Formula & Space group & Case & Functional & Remark & Result \\
\hline
Y$_{2}$VO$_{5}$ & C2/c & - & DFT-HSE06 & - & calculated energy gap between occupied and unoccupied states 2.777 eV; highest spin moment of any atom 0.769 μB \\
SiSn & I2$_{1}$3 & (110) surface plane, 10.1 Å thick hydrogen-passivated film & DFT (LDA) & - & CBM depth below vacuum 4.39 eV \\
VFePtPd & I$\bar{4}$m2 & neutral Fe-on-Pd antisite, 32-atom host supercell & DFT-r2SCAN & doubtful & electronic density of states near the Fermi level (within about 0.4 eV) 0.707 states/eV per atom; spin polarization ratio near the Fermi energy -59.55 %; cell spin magnetic moment 11.8 μB; highest spin moment of any atom 3.130 μB \\
PdAuIn2 & P4/mmm & (110) surface, 9.4 Å film & r2SCAN+SOC & doubtful: it includes the strain energy of another functional's geometry & surface formation energy 0.61 J m⁻² \\
CrCuAl & P4/nmm & (001) surface plane, 8.4 Å thick film & DFT-r2SCAN & - & surface formation energy 1.93 J m⁻² \\
RbZnP & P$\bar{6}$m2 & - & DFT (LDA) & - & m$_{e}$* 0.10 m_0 \\
MgBi$_{2}$Te$_{4}$ & R$\bar{3}$m & 2D sheet, number of layers: 2 & r2SCAN+rVV10 & - & ionization energy 5.14 eV \\
Si$_{2}$GeC$_{2}$ & Cm & - & MS2 & - & calculated E$_{g}$ 0.00 eV \\
FeCo$_{5}$ & P$\bar{6}$2m & (10$\bar{1}$0) surface plane, 3.7 Å thick film & DFT-HSE06 & doubtful: the cells may be in different spin or electronic states, so their differences needn't come from the stated change & electronic density of states near the Fermi level (within about 0.2 eV) 0.120 states/eV per atom; spin polarization ratio near the Fermi energy 50.39 %; highest spin moment of any atom 3.142 μB \\
NiB$_{4}$ & R$\bar{3}$m & (11$\bar{2}$0) surface plane, 8.7 Å thick film & DFT-r2SCAN & - & electronic density of states near the Fermi level (within about 0.2 eV) 0.194 states/eV per atom \\
Hf$_{2}$AlC MAX phase & - & (11$\bar{2}$0) surface plane, 4.9 Å thick film & DFT-HSE06 & - & workfunction 3.60 eV \\
Rh$_{2}$ZnGe & P4/mmm & Ir on the Rh site, sublattice concentration 1/16 & PET-OMat-S (machine-learned potential) & - & substitution energy 0.58 eV \\
Sr2RhAuC & P4/mmm & - & HISS+SOC & - & calculated E$_{g}$ 0.00 eV \\
Ba$_{2}$LuScAu$_{2}$Te$_{6}$ & C2/m & - & SevenNet-l3i5 (machine-learned potential) & - & volume 31.9 Å³/atom \\
Fe3N2 & Pnma & (001) surface, 16.5 Å film & HISS & - & highest spin moment of any atom 3.453 μB \\
Sn$_{3}$CSi$_{12}$ & Fmm2 & - & DFT-r2SCAN & - & volume 20.8 Å³/atom \\